Calculated properties

- YRhAu<sub>2</sub> [#139], (1 0 0) facet, d<sub>slab</sub> = 4.0 Å: r2SCAN+SOC vacuum work function 3.7 eV
- LuAuAl [#157], point defect In<sub>Al</sub>, on 1 of 9 sublattice sites: HSE06 density of states within about 0.4 eV of the Fermi energy 0.394 states/eV per atom
- Au<sub>5</sub>In<sub>2</sub>Sb<sub>2</sub> [#164], (0001) facet, d<sub>slab</sub> = 13.6 Å: r2SCAN specific surface energy 0.9 J/m2
- Nb2Sn3S10 [C2/m], sheet, 2 layers: TASK E<sub>vac</sub> − E<sub>CBM</sub> 5.5 eV
- Si<sub>2</sub>CGe [#26], point defect v<sub>Ge</sub><sup>0</sup> (site 2 of 2), 32-atom simulation cell, with respect to the elemental phases: SevenNet-0 (machine-learned potential) (remark: doubtful: it relaxed to a cell whose proportions differ from the given one's by over 8%) ΔE<sub>f</sub> 0.4 eV
- PtPd<sub>8</sub>As<sub>2</sub> [#12], (1 1 0) facet, d<sub>slab</sub> = 3.8 Å: LDA density of states within about 0.2 eV of the Fermi energy 0.787 states/eV per atom
- A15 Cr<sub>3</sub>Ge, point defect Au<sub>Cr</sub>, on 1 of 24 sublattice sites: OFR2 (remark: doubtful: it includes the strain energy of another functional's geometry) ΔE<sub>sub</sub> 2.7 eV
- Ga3TeSeS [Cm], sheet, 2 layers: r2SCAN+D3(BJ) (remark: doubtful) valence band maximum below the vacuum level 5.2 eV
- GaSF [#58], two-dimensional (2D) nanosheet, layer number N = 1: HSE06+D3 cleaving energy 0.3 J/m2
- Mg<sub>2</sub>FeO<sub>4</sub> [#141], point defect Co<sub>Mg</sub>, on 1 of 8 sublattice sites: PBEsol+SOC density of states within about 0.4 eV of the Fermi energy 0.354 states/eV per atom, net magnetic moment of the simulation cell (spin only) 16.99 μB, maximum local spin moment 3.460 μB, highest atom-resolved orbital moment m<sub>L</sub> in absolute value 0.020 μB
- TiMnFeAl [#216], (1 1 0) facet, d<sub>slab</sub> = 6.2 Å: PBEsol (remark: doubtful) specific surface energy 2.5 J/m2
- W<sub>3</sub>MoS<sub>2</sub>Se<sub>4</sub>Te<sub>2</sub> [#156]: EV93 calculated E<sub>gap</sub> (HOMO-LUMO) 0.047 eV